Q: What does r2SCAN+rVV10 give for InTl4S3 (I4/m)?
A: The volume is 26.7 Å³ per atom.

Q: What does r2SCAN+rVV10 give for Gd2Cl3 (C2/m)?
A: The enthalpy of formation is -2.19 eV/atom.

Task: estimate the PBE0 result for FeTlF6 (R-3).
Answer: volume 15.4 Å³ per atom

Q: What does HSE06 hybrid DFT give for PH2F3 (P1)?
A: The calculated band-gap energy is 7.96 eV.

Task: estimate the r2SCAN meta-GGA result for Fe2ZnRb2S4 (P42/nnm).
Answer: enthalpy of formation -0.94 eV/atom

Task: estimate the DFT (PBE) result for Ta5C3S4 (P3m1).
Answer: density 8.82 g/cm³, energy relative to competing phases 35 meV per atom, crystal binding energy relative to isolated atoms 7.23 eV/atom and N(EF) 0.46 per eV per atom

Q: What does DFT (PBE) give for OsTaSi (Ima2)?
A: The density is 14.79 g/cm³, the energy relative to competing phases is 31 meV per atom, the crystal binding energy relative to isolated atoms is 7.55 eV/atom and the N(EF) is 0.48 per eV per atom.

Q: What does r2SCAN+U give for VFeSbO6 (P42nm)?
A: The density is 5.63 g/cm³ and the energy relative to competing phases is -5 meV per atom.

Q: What does HSE06 hybrid DFT give for ErLiS2 (P63/mmc) (remark: 4f levels left out)?
A: The calculated band-gap energy is 2.60 eV.

Q: What does r2SCAN+rVV10 give for Fe2BiKO5 (P4/mmm)?
A: The net spin moment is 0.00 μ_B/atom.

Task: estimate the r2SCAN meta-GGA result for ZnPd2Zr (Pmma).
Answer: density 9.54 g/cm³, energy relative to competing phases -18 meV per atom, crystal binding energy relative to isolated atoms 4.53 eV/atom and N(EF) 0.26 per eV per atom

Q: What does DFT (PBE) give for delafossite YCuO2 (R-3m)?
A: The net spin moment is 0.00 μ_B/atom.

Q: What does r2SCAN meta-GGA give for RhLaH6 (R-3m)?
A: The net spin moment is 0.00 μ_B/atom.

Task: estimate the r2SCAN+rVV10 result for GeI (P-3m1).
Answer: volume 33.6 Å³ per atom

Q: What does a study of an altermagnet's splitting in HSE06 (with r2SCAN+U's k-mesh correction) give for NiMn(BO3)F (Pna21) (remark: from a coarse k-mesh)?
A: The average altermagnetic spin splitting (HSE06) is 0.009 eV.

Task: estimate the r2SCAN meta-GGA result for Ga2Be5Te8 (I-4m2).
Answer: density 5.23 g/cm³, energy relative to competing phases 27 meV per atom and crystal binding energy relative to isolated atoms 3.28 eV/atom

Task: estimate the r2SCAN+rVV10 result for LaCa4Sb4 (P6322).
Answer: enthalpy of formation -1.11 eV/atom

Q: What does r2SCAN meta-GGA give for RbIrF6 (rubidium hexafluoroiridate(V)) (R-3)?
A: The density is 5.15 g/cm³, the energy relative to competing phases is -65 meV per atom and the crystal binding energy relative to isolated atoms is 3.79 eV/atom.

Q: What does r2SCAN meta-GGA give for Sn3Rh9Lu3Si2 (P-62m)?
A: The enthalpy of formation is -0.94 eV/atom.

Task: estimate the DFT (PBEsol) result for La13Sm3Mg4Cu4 (R3m).
Answer: non-f band gap (PBEsol, valence from the Hubbard-I limit) 0.0 eV

Q: What does r2SCAN meta-GGA give for Li5AlO4 (pentalithium aluminate) (P2221)?
A: The density is 2.35 g/cm³, the energy relative to competing phases is 69 meV per atom and the crystal binding energy relative to isolated atoms is 4.61 eV/atom.
As measured, Li5AlO4 (phase not stated) has a density of 2.22 g/cm³.

Q: What does r2SCAN meta-GGA give for Pt6GdCsB2 (P6/mmm)?
A: The net spin moment is 0.00 μ_B/atom.

Q: What does r2SCAN meta-GGA give for Na4HgP2 (R-3m)?
A: The r2SCAN high-frequency relative permittivity is 5.30.

Task: estimate the r2SCAN meta-GGA result for Zn3CoHf4 (Im-3m).
Answer: net spin moment 0.00 μ_B/atom